compound  system  method  remark  charge-state transition level (-/+) under the CBM [eV]
F_O defect in amorphous InGaZnO4 with a low mass density of 5.24 g cm⁻³  at an O site with original Zn–O bonds of 2.02 and 2.04 Å and In–O bonds of 2.22 and 2.23 Å  HSE06 (relaxed in HSE06)  a learned potential made the glass; not checked against measurements; one site in one model  -0.47